Calculated properties

Formula, Space group, Functional, Unscreened free-electron (Drude) plasma energy [eV], Lowest bare plasma energy over all polarisations [eV], ħω of the lowest plasmon [eV], Solar absorptivity of the opaque material [%], Fraction of daylight transmitted by a 10-nm-thick film [%], Width of the energy range where the principal components of Re ε differ in sign [eV]
La7Sn3C2, Cmmm, DFT-r2SCAN, 1.91, 1.85, 11.93, 52, 27, 0.00